alpha-aluminum(III) oxide (#167), O–Si defect pair (O_i–Si_Al), charge -1, atom: Al with 7 O at 1.82 to 2.36 Å, 2.0 Å from the defect | HSE06 ΔSCF on r2SCAN geometries (remark: such values missed their lab check, which had only other elements) | core-level Al 2p binding-energy shift (relative to the perfect crystal): -0.24 eV